clinopyroxene CaMgGe$_{2}$O$_{6}$ was studied in r2SCAN, averaged at 300 K, where its mean hole mass equals 3.40 mₑ. Ba1 Br4 Tl2 [Pmmn] was studied in r2SCAN+rVV10, averaged at 300 K, where its mean hole mass equals 0.88 mₑ.